{"compound": "rhombohedral ZnHfN₂", "space_group": "R3̄m, #166", "method": "r²SCAN", "ΔEf [eV atom⁻¹]": -1.14}
{"compound": "Ba2ZnO3", "space_group": "C2/c", "method": "SevenNet-l3i5 (machine-learned potential)", "ΔEf [eV atom⁻¹]": -2.21}
{"compound": "Hf2Co3Ge", "space_group": "P63/mmc", "system": "(10-10) surface, 4.3 Å film", "method": "PBEsol", "γ_surf [J m-2]": 2.65}
{"compound": "trigonal Ti₃TaAl₂C₂", "space_group": "P3m1, #156", "method": "r²SCAN", "theoretical energy gap [eV]": 0.00}
{"compound": "monoclinic Mo₃Ge₄Si₂", "space_group": "C2/m, #12", "system": "In substitutional on Ge (In_Ge) (next to 3 Ge, 5 Mo and 2 Si), 1-in-12 replacement", "method": "vdW-DF3-opt2", "remark": "doubtful: it includes the strain energy of another functional's geometry", "substitutional energy [eV]": 1.18}
{"compound": "trigonal WTiSi₂C₄", "space_group": "P3m1, #156", "system": "Sn substitutional on Si (Sn_Si) (site 2 of 2), 12.5% Sn-doped", "method": "r²SCAN", "DOS within ~0.4 eV of EF [states/eV per atom]": 0.253}
{"compound": "orthorhombic GaAlS₃ (010)", "space_group": "Pnma, #62", "system": "5.3 Å thick layer", "method": "LDA", "IP [eV]": 6.34}
{"compound": "monoclinic scandium tantalate (ScTaO₄)", "space_group": "P2/m, #10", "system": "two-dimensional structure, layer count 1", "method": "PBEsol", "EA [eV]": 4.57}